Simulation summary

| crystal | space group | case | functional | remark | result |
|---|---|---|---|---|---|
| IrPdSi₂ | P2₁/m, monoclinic | (0 1 0) surface plane, d_slab = 5.3 Å | DFT-LDA | - | density of states N(E) averaged over approximately EF ± 0.2 eV 0.376 states/eV per atom |
| GdSn₂ | Cmcm, orthorhombic | (0 1 0) surface plane, d_slab = 8.1 Å | GGA-PBEsol | - | density of states N(E) averaged over approximately EF ± 0.2 eV 0.793 states/eV per atom; spin polarization near the Fermi level -32.97 %; largest local spin magnetic moment μ_spin 6.835 μB |
| RuCoGaGe | F4̄3m, cubic | (1 1 0) surface plane, d_slab = 4.2 Å | HSEsol | - | density of states N(E) averaged over approximately EF ± 0.2 eV 0.303 states/eV per atom; spin polarization near the Fermi level -10.58 %; largest local spin magnetic moment μ_spin 1.769 μB |
| RhNi₄ | I4/m, tetragonal | (1 1 0) surface plane, d_slab = 11.9 Å | r²SCAN | - | density of states N(E) averaged over approximately EF ± 0.2 eV 1.120 states/eV per atom; spin polarization near the Fermi level -74.02 %; largest local spin magnetic moment μ_spin 1.036 μB |
| La₃PtCu | C2/m, monoclinic | (0 1 0) surface plane, d_slab = 4.0 Å | GGA-PBEsol | - | density of states N(E) averaged over approximately EF ± 0.2 eV 1.388 states/eV per atom |
| Pd₈In | - | (110)-oriented film, around 12 Å thick, {100} surface in the parent cubic setting, substitutional Ni on the outermost Pd sites | r²SCAN | - | density of states N(E) averaged over approximately EF ± 0.2 eV 0.886 states/eV per atom; spin polarization near the Fermi level -49.21 %; largest local spin magnetic moment μ_spin 1.021 μB |
| PtGe₂ | - | (110)-oriented film, ~11 Å thick, outermost Pt replaced by Ni | rev-vdW-DF2 | - | density of states N(E) averaged over approximately EF ± 0.2 eV 0.368 states/eV per atom |
| TiTaWAl | - | (110)-oriented film, ~12 Å thick, outermost Al replaced by Cu | HSE | - | density of states N(E) averaged over approximately EF ± 0.2 eV 0.516 states/eV per atom |
| Ta₂MoPd | P4/mmm, tetragonal | (1 1 0) surface plane, d_slab = 11.4 Å | HSE | doubtful | density of states N(E) averaged over approximately EF ± 0.2 eV 0.546 states/eV per atom |
| CoNi₄Si₁₀ | I4/m, tetragonal | (1 0 1) surface plane, d_slab = 9.1 Å | vdW-DF-C09 | - | density of states N(E) averaged over approximately EF ± 0.2 eV 0.366 states/eV per atom |
| CsUAuSe₃ | Cmcm, orthorhombic | (1 1 0) surface plane, d_slab = 8.0 Å | GGA-PBEsol | - | density of states N(E) averaged over approximately EF ± 0.2 eV 0.936 states/eV per atom; spin polarization near the Fermi level 100 %; largest local spin magnetic moment μ_spin 1.867 μB |
| MoAlSb | I4mm | (100) surface, 8.6 Å film | r²SCAN | - | density of states N(E) averaged over approximately EF ± 0.2 eV 0.752 states/eV per atom |